Simulation summary

Compound; Case; Theory; Remark; Result
adsorbate-free Ir(111) surface; ordered monolayer of the amine C8H19N (R-NH2 → RNH2*, R = octyl), 2-molecule cell, 4.49 molecules/nm²; rev-vdW-DF2; "not checked against measurements; a thicker slab probably binds a little more strongly"; "ΔE_rxn per molecule (vs uncoated surface + gas, negative if favourable) -1.63 eV; areal reaction energy ΔE/A (uncoated surface and gas as reference, ΔE < 0 favorable) -7.3 eV/nm²"
[Zr(C₂H₄NO₂)(OH)₂(H₂O)₃]+ in aqueous media; "pentagonal bipyramidal, singlet, ligand bound by 1 amine N and 1 carboxyl O; ligand, in any protonation state: glycinate"; B3LYP-D4/C-PCM with 12 explicit outer waters; -; "mean Zr–O_carboxyl distance 2.156 angstrom; ⟨r(Zr–N_amine)⟩ 2.385 angstrom; mean Zr–O(hydroxido) bond length 2.053 angstrom; average Zr–OH₂ bond length 2.248 angstrom; number of hydrogen bonds donated to outer-sphere water molecules 7; H-bond count with outer waters (solute as acceptor) 5"
reaction AlH(EtCp)* → Al(EtCp)* + H* on Al-terminated Ni2Al3(10-11); -; r²SCAN+rVV10//rev-vdW-DF2; the same calculation in rev-vdW-DF2 missed its lab check; activation energy from the adsorbed reactant 0.16 eV
pristine Al(111) after an uptake of 10.9 O atoms nm⁻²; recoil ejection of O from the surface, single recoil event of 10.81 eV, O knocked outward at 0° to the surface normal, starting 0.02 Å below the highest atom, 3 O-Al bonds to the substrate, 0.83 nm² supercell at 0 K; r²SCAN molecular dynamics; -; "perpendicular kinetic energy E⊥ of O at 4.82 fs 9.37 eV; perpendicular kinetic energy E⊥ of O at 10.29 fs 6.36 eV; perpendicular kinetic energy E⊥ of O at 15.91 fs 4.05 eV; perpendicular kinetic energy E⊥ of O at 24.4 fs 2.67 eV; perpendicular kinetic energy E⊥ of O at 34.61 fs 1.89 eV; perpendicular kinetic energy E⊥ of O at 44.48 fs 1.46 eV"
interstitial-type O defect near the boundary of non-crystalline HfO₂ on non-crystalline SiO₂; 1.0 Å into amorphous HfO₂ from interface 2, bonded to 2 Hf + 1 O at charge +2 and to 2 Hf + 1 Si at charge -2; HSE; "one site in one model; shallow levels aren't counted; the defect moves or rebonds away from this site"; "stable charge state at the a-HfO₂ VBM 2 e; defect charge state with the Fermi level at the conduction band edge of amorphous HfO₂ -2 e"
Mg-alloyed SrZrO₃ perovskite with 1 Mg on the Sr sublattice per 8 formula units; zero-stress equilibrium, Pm structure, pseudocubic a ≤ b ≤ c; GGA-PBEsol; "the same calculation in r2SCAN+rVV10 missed its lab check; the cell is polar, so this may be a frozen ferroelectric's response"; "soft-mode frequency (E ∥ a) 94 cm-1; b-axis soft-mode frequency 179 cm-1; soft TO mode frequency for E ∥ c 220 cm-1; relative contribution of the soft mode to the lattice dielectric constant along a 0.15; ratio of the soft-mode dielectric strength to the ionic permittivity along b 0.11; relative contribution of the soft mode to the lattice dielectric constant along c 0.12"
amorphous InGaZnO4 with 6.9 OH per nm²; "band of the wag of CH2 bonded to C and N (mixed with the umbrella of CH3 bonded to C; 2 modes per cell) at the reacting site before the step O-SiH2(NEt2)* + H2O → O-SiH2(OH)* + HNEt2 (earlier: SiH2(NEt2)2 binds at O-H and loses NEt2 as HNEt2), 1.2 nm² cell"; rev-vdW-DF2; "such values missed their lab check in r2SCAN+rVV10; one small patch, and a learned potential made the glass"; harmonic band position averaged over modes with intensities as weights 1358 cm-1
sapphire (alumina); N-for-O substitution adjacent to a Hf-for-Al substitution (N_O–Hf_Al), charge state 0; r²SCAN; -; "Bader charge on a single O atom at 3.1 Å from the defect centre -1.68 e; mean Bader charge on 2 O atoms at 3.2 Å from the defect centre -1.67 e; Bader charge on a single O atom at 3.6 Å from the defect centre -1.68 e; Bader charge on a single O atom at 3.7 Å from the defect centre -1.68 e; Bader charge on a single O atom at 5.6 Å from the defect centre -1.68 e"
cubic diamond (carbon); substitutional S adjacent to substitutional S (S_C–S_C), most favourable atomic arrangement for each defect charge; HSE; -; "CTL (+1/0) referenced to the valence band edge, cell volume changed hydrostatically by -1.5% 3.223 eV; CTL (+1/0) referenced to the valence band edge, cell volume changed hydrostatically by +1.5% 3.210 eV; defect level (+1/0) above Ev with -2% biaxial strain in the (001) plane, in the energetically preferred orientation 3.242 eV; defect level (+1/0) above Ev with +2% biaxial strain in the (001) plane, in the energetically preferred orientation 3.263 eV; (+1/0) charge transition level above the VBM at -1% strain under uniaxial stress along [110], most favorable defect orientation 3.134 eV; (+1/0) charge transition level above the VBM at +1% strain under uniaxial stress along [110], most favorable defect orientation 3.279 eV"
C diffusing along the Σ11 (113)[11̄0] STGB of fcc Ag; -; GGA-PBEsol; the same calculation in r2SCAN missed its lab check; "ΔE_sub of C relative to the most stable C state there 0.82 eV; energy difference between interstitial C and the most stable state of C there 0.00 eV"
the reactant complex of the gas-phase protolysis WOF4 + H2O2 → WO(OOH)F3 + HF; singlet; r²SCAN-D4//ωB97X-D3(BJ); not checked against measurements; ΔH(298 K) relative to separated reactants -67.9 kJ/mol
a shorted capacitor of tetragonal (P4mm) PbZr0.5Ti0.5O3 (001) between TiN(001) electrodes; 17 cation planes thick, ending in PbO, ordered alloy, rock-salt TiN strained to fit the film, abrupt single-domain model, planes counted from the interface that the polarization points away from; r²SCAN+rVV10; "not checked against measurements; the electrode is strained by up to 5.5%"; "average Bader charge of the cations in cation plane 1 1.29 e; average Bader charge of the cations in cation plane 2 2.43 e; average Bader charge of the cations in cation plane 3 1.39 e; average Bader charge of the cations in cation plane 4 2.45 e; average Bader charge of the cations in cation plane 5 1.40 e; average Bader charge of the cations in cation plane 6 2.45 e"